Calculated properties

Task: estimate the DFT-r2SCAN result for B_C at the Si-core 90° Shockley partial in the basal plane of SiC (silicon carbide) (P63mc, #186) (4H polytype, Burgers vector 1/3⟨1-100⟩, line along ⟨11-20⟩, glide plane (0001), core structure: glide set, with the double-period reconstruction, one defect per 12.3 Å of line).
Answer: distance between B and its closest neighboring atom at the core, charge -1 1.95 angstrom, Loewdin partial charge of the boron atom at the dislocation core, for overall defect charge -1 -1.08 e, lowest-energy site to core center distance (q = -1) 3.1 angstrom and percentage excess in Voronoi volume, in the pristine core, at its preferred site in charge state -1 13.0 %